Computed values

Crystal; Space group; System; Method; Remark; Result
Cl-covered Si(001)-2×1, with one P atom just under the site; -; "reaction H2(g) + Cl* → H* + HCl(g) (exchange with a surface group; the two bonds swap partners) at a surface Si atom, 2.36 nm² cell"; transition-state theory on HSE06-D3(BJ)//r2SCAN+rVV10; "not checked against measurements; its electronic state is in doubt"; "common logarithm of the barrier-crossing frequency per free site, in s⁻¹, from the gas at 1 Torr and 400 °C -10.3; common logarithm of the barrier-crossing frequency per free site, in s⁻¹, from the gas at 1 Torr and 600 °C -6.9; common logarithm of the barrier-crossing frequency per free site, in s⁻¹, from the gas at 1 Torr and 800 °C -4.8; common logarithm of the barrier-crossing frequency per free site, in s⁻¹, from the gas at 1 Torr and 1000 °C -3.4"
CuAu-type As2GaIn; -; silicon on the indium site complexed with a hydrogen interstitial defect, ordered phase of the alloy, minimum-energy defect configuration at each q; HSE06 hybrid DFT; "the pair may not be bound; not checked against measurements"; "relaxation volume for q = +2, EF at the VBM 3.6 Å³; ΔV_rel (q = +2, EF = EC) 36.7 Å³; formation energy shift per percent of tensile biaxial (001) strain, q = +2, at EF = EV -104 meV/%; minimum strain derivative of the defect formation energy over orientations, uniaxial tension along [100] of the tetragonal cell, charge state +2, Fermi level at the VBM -69 meV/%; maximum strain derivative of the defect formation energy over orientations, uniaxial tension along [100] of the tetragonal cell, charge state +2, Fermi level at the VBM -33 meV/%"
the gas-phase protolysis Co(CH2CHCH2)(CO)3 + N2H4 → Co(NH2NH)(CO)3 + CH3CHCH2; -; -; PW6B95-D3(BJ)//ωB97X-D3(BJ); the same calculation in ωB97M-V missed its lab check on transition metals' reaction enthalpies; ΔrH(298 K) 27.6 kJ mol⁻¹
amorphous InGaZnO4 (cooled at 3 K/ps); -; "Zn atom (bonded to 4 O; 3.81 Å from the defect) at an O vacancy holding one H (charge -1; as H on metal; the missing O was bonded to 1 Ga and 2 Zn; nearest metals Ga at 1.8 Å, Zn at 2.0 Å, Zn at 2.7 Å, Ga at 3.0 Å and Ga at 3.3 Å)"; LAK on r2SCAN geometries; "such values missed their lab check; a learned potential made the glass; metals trap two of the electrons, and in HSE06 such forms are almost never as stable as charge +1; includes a lasting rearrangement of the glass"; ⁶⁷Zn NMR quadrupolar coupling parameter C_Q 30.5 MHz
low-cristobalite SiO2 (101) facet terminated by single silanols at 4.9/nm²; -; "C atom (in C9H17HfN2O3; bonded to H, O and 2 C; one of 2 alike) of the adsorbed product of the step O-Hf(C5H5)(NMe2)2* + O3 → O-Hf(NMe2)2(C5H5O3)* (earlier: HfCp(NMe2)3 binds at O-H and loses NMe2 as HNMe2), coverage = 0.61/nm2"; r2SCAN ΔSCF on r2SCAN+rVV10 geometries; "not checked against measurements; the product may have lower forms"; "carbon 1s core-electron binding energy shift (ΔCEBE) relative to C bonded to H, 2 C and Hf in tris(dimethylamino)cyclopentadienyl hafnium vapor 1.66 eV; initial-state part of the C 1s shift (relative to C bonded to H, 2 C and Hf in gaseous HfCp(NMe2)3) 1.91 eV; final-state (screening) part of the C 1s shift (relative to C bonded to H, 2 C and Hf in gaseous HfCp(NMe2)3) -0.25 eV"
Al7N8Sc; Cm; cobalt on the scandium site, alloy with an ordered atomic arrangement; DD-RSH-CAM; -; "dNN(Co–N) at q = -1 2.02 Å; distance of the Co atom from the lattice site, charge -1 0.05 Å"
CsCl-type RuAl(110) / 7.9 O atoms nm⁻² / CsCl-type RuAl(110); -; stacking from bottom to top, close-packed rows parallel; PBEsol + Landauer transport; "the same calculation in r2SCAN missed its lab check on sharp joins of pure metals; an idealized interface; its magnetic state is unsure"; "spin-up resistance-area product 3.77 fΩ m²; spin-down specific resistance 3.77 fΩ m²"
Ge + Rb system (two neutral atoms in free space); -; lowest-energy state found, with respect to the isolated atoms; scalar-relativistic LDA; not checked against measurements; "pair interaction energy at an interatomic distance of 1.3 Å 43.13 eV; pair interaction energy at an interatomic distance of 1.4 Å 29.16 eV; pair interaction energy at an interatomic distance of 1.5 Å 19.74 eV; pair interaction energy at an interatomic distance of 1.6 Å 13.38 eV; pair interaction energy at an interatomic distance of 1.8 Å 6.052 eV; pair interaction energy at an interatomic distance of 2 Å 2.531 eV"
rhodium; Fm-3m; O atoms dispersed at random in the lattice interstices, concentration of 2.9 per 100 host sites; r2SCAN on PBEsol geometries; -; density of states at the Fermi level 1.2 states/(eV atom)
Al3O3N in the amorphous state; -; reaction Al-O + H2O → Al-OH + H-O of one molecule with one Al-O bond, one 1.74 Å Al-O bond singled out for a low TS, attacked Al center bearing 3 O and 1 N, outgoing O attached to 3 Al with its other bonds 117° and 126° from the one that breaks; r2SCAN+rVV10; "this method missed its lab check on reaction energies; a learned potential made the glass; other bonds change too; the search is unsure in glasses with a metal; the attacked bond doesn't fully break"; "Gibbs free energy of reaction at 25 °C with each gas at 1 bar 0.66 eV; Gibbs free energy of reaction at 400 °C with each gas at 1 bar 1.33 eV; Gibbs free energy of reaction at 900 °C with each gas at 1 bar 2.17 eV"
amorphous Ga2O3; -; "O atom (bonded to 3 Ga; 3.34 Å from the defect) at an O vacancy (charge 0; the missing O was bonded to 3 Ga; nearest metals Ga at 1.3 Å, Ga at 1.7 Å, Ga at 2.4 Å, Ga at 3.3 Å and Ga at 3.7 Å)"; LAK on r2SCAN geometries; "such values missed their lab check; a learned potential made the glass"; oxygen-17 quadrupolar coupling C_Q 5.21 MHz
platinum; Fm-3m; freestanding NW (wire axis ∥ [110], D = 0.74 nm), 8-atom repeat unit; RPBE on rescaled PBEsol geometries; functionals differ widely on its moments; "maximum magnetic moment per atomic site 0.25 μ_B; algebraically smallest magnetic moment on any atom (largest moment defined as positive) 0.10 μ_B; sum of local magnetic moments per 8-atom cell 1.30 μ_B"
reaction RuCp2* + O* → Ru(cyclo[CCHCHCHCH])(Cp)* + OH* on Ru(10-11); -; -; r2SCAN+rVV10//rev-vdW-DF2; the same calculation in rev-vdW-DF2 missed its lab check; activation energy relative to the separately adsorbed reactants 1.08 eV
P21/c ZrO2 with 3.12% of the cations replaced by Mg, charge-balanced by O vacancies at 1.56% site concentration; -; in-plane lattice fixed to the polar phase's (111) plane at +2% biaxial strain, most stable orientation of this phase, one Zr31MgO63 special quasirandom structure; r2SCAN+rVV10; -; "effective coordination number around Mg 5.5; mean bond length around Mg 2.109 Å; effective coordination number around Zr 6.6; mean bond length around Zr 2.136 Å; effective coordination number around O 3.4; mean bond length around O 2.133 Å"
Co_3 cluster on Si(110):H with each top-layer Si atom bonded to one H; -; lowest-energy motif found, surface reactions not excluded; rev-vdW-DF2; "the same calculation in r2SCAN+rVV10 missed its lab check; it reacts with the surface, and a lower structure may well be missing"; "binding energy per atom relative to isolated adatoms (positive = bound) 0.69 eV; E/atom above the bulk metal 1.28 eV; E_bind per atom, free-atom reference (positive = stable) 3.89 eV"
cobalt; Fm-3m; freestanding NW (wire axis ∥ [100], D = 0.48 nm), 6-atom repeat unit; DFT (PBEsol); not checked against measurements; "formation energy per atom relative to the parent bulk crystal at 0 K 1.724 eV per atom; surface excess energy based on nominal area at 0 K 3.19 J m⁻²"
bare Mo(110) surface; -; ordered monolayer of the carboxylic acid C13H26O2 (R-COOH → RCOO* + ½ H2, R = dodecyl); r2SCAN+rVV10 on rev-vdW-DF2 geometries; "not checked against measurements; a small difference, which magnifies errors; at one density or more, a carboxylate has bent over, and binds through its carbon too"; "reaction energy per additional molecule as coverage goes from 3.58 to 4.09 nm⁻² (negative if favourable) -2.7 eV; reaction energy per additional molecule as coverage goes from 4.09 to 4.77 nm⁻² (negative if favourable) -3.5 eV"
disilicon dinitride oxide; -; struck O lattice atom, sinoite phase, lattice parameters c < b < a, knock-on atom bound to 2 Si, supercell of 200 atoms at 0 K, launched with 13.1 eV in the [0.31 -1 -0.4] direction, 80° from head-on toward a bonded neighbour, N atom 4.1 Å ahead and 0.8 Å off the launch line, single run; r2SCAN molecular dynamics; -; "PE at 2.68 fs, referenced to the perfect lattice 0.77 eV; PE at 4.48 fs, referenced to the perfect lattice 1.75 eV; PE at 6.31 fs, referenced to the perfect lattice 2.93 eV; PE at 8.21 fs, referenced to the perfect lattice 4.26 eV; PE at 12.38 fs, referenced to the perfect lattice 6.81 eV; PE at 18.82 fs, referenced to the perfect lattice 9.05 eV"
an isolated pair of neutral Na and Ru atoms; -; lowest electronic state found, spin-unrestricted; scalar-relativistic PBE0; unlike r2SCAN's; Nα − Nβ at R = 0.6 Å 3
Hf0.5Zr0.5O2 (polar orthorhombic, Pca2_1) co-doped with Gd on 3.12% and Ga on 3.12% of cation sites, with charge-compensating vacancies on 1.56% of the O sublattice; -; zero external stress, random alloy modelled by one Hf15Zr15GdGaO63 SQS; r2SCAN+rVV10; -; "cell volume normalised by the number of cation sites 33.64 Å³; mean polar displacement of the anions from their fluorite sites 0.262 Å"
gas-phase reaction Ru(iPr-amd)2 → Ru(iPr-amd) + iPr-amd; -; iPr-amd: N,N'-diisopropylacetamidinato; a collision-limit estimate on ωB97M-V//PBE0-D3(BJ); "not checked against measurements; a ground state's spin is unsure"; "upper-limit estimate of log10(k∞ / s⁻¹) at T = 200 °C -24.5; upper-limit estimate of log10(k∞ / s⁻¹) at T = 300 °C -16.4; upper-limit estimate of log10(k∞ / s⁻¹) at T = 400 °C -10.7"
the aqueous equilibrium [Cu(H3SiO4)(H2O)5]⁺ + H3SiO4⁻ ⇌ [Cu(H3SiO4)2(H2O)4] + H2O; -; ligand, in any protonation state: silicate; ωB97M-V/SMD//B3LYP-D4 with no outer waters; "this method missed its lab check; the method's mean absolute error on like measurements is 8.1 log units"; "log10 of the complex formation constant at 25 °C 8.8; ΔrG⦵(25 °C) -50.0 kJ mol⁻¹"
gallium nitride; P63mc; wurtzite, uniaxial tension along [2-1-10], all other stress components relaxed; DFT (PBEsol); the same calculation in r2SCAN missed its lab check; ideal tensile strength σ_ideal at the first Cauchy stress maximum 36.6 GPa
SiClF surface species on a TaSi2(10-12) slab with silicon termination; -; -; rev-vdW-DF2; this method missed its lab check; formation energy w.r.t. HF(g) + SiH4(g) + HCl(g) + H2(g) -2.50 eV
gas-phase dissociation Ru(EtCp)Et(CO)⁺ → RuEt(CO)⁺ (rearranged) + EtCp; -; -; ωB97M-V//ωB97X-D3(BJ); "not checked against measurements; a ground state's spin is unsure"; fragmentation energy at 0 K 4.15 eV
the gas-phase dissociative ionization e⁻ + GeH3(OH) → GeH3 + OH⁺ + 2 e⁻; -; -; CCSD(T)//ωB97X-D3(BJ); not checked against measurements; thermodynamic threshold (T = 0 K) 17.20 eV
gaseous NiCl(OH)⁺; -; quartet, cation of: chloro(hydroxo)nickel; ωB97X-D3(BJ); -; zero-point vibrational energy 0.341 eV
gaseous MnMe(CO)3⁻; -; doublet, anion of: tricarbonyl(methyl)manganese; ωB97M-V//ωB97X-D3(BJ); -; quartet-state electronic energy with respect to the doublet state 0.24 eV
interstitial Y in amorphous InGaZnO4; -; EF halfway between the valence and conduction band edges; DD-PBE0 on r2SCAN geometries; "not checked against measurements; a learned potential made the glass"; ground-state charge state 3 e
Au; Fm-3m; As on Au's site at the intrinsic stacking fault on (111), relative to its site in the bulk; r2SCAN (VASP); not checked against measurements; "site energy at 1.2 Å from the fault center (hexagonal stacking) -0.074 eV; site energy ΔE in a cubic (ABC) stacking environment, 3.6 Å from the central plane of the planar defect -0.039 eV; site energy ΔE in a cubic (ABC) stacking environment, 6.0 Å from the central plane of the planar defect -0.013 eV; site energy ΔE in a cubic (ABC) stacking environment, 10.7 Å from the central plane of the planar defect -0.001 eV"
disordered RuO2 layer on Ru(0001), with 3.8 OH per nm² (a model of ruthenium's native oxide); -; "tetrakis(dimethylamido)hafnium adsorbed on a full inhibitor layer of (dimethylamino)trimethylsilane (bound by SiMe3(NMe2) + H* → SiC3H9* + C2H7N; 2.5 per nm²), 1.57 nm² cell"; r2SCAN+rVV10; "not checked against measurements; one patch of a glass that a learned potential made"; non-dissociative adsorption energy (negative if bound) -0.72 eV
the gas-phase dissociative electron attachment e⁻ + CHFClI → CHClI⁻ + F; -; -; ωB97M-V//ωB97X-D3(BJ); not checked against measurements; thermodynamic threshold (T = 0 K) 2.91 eV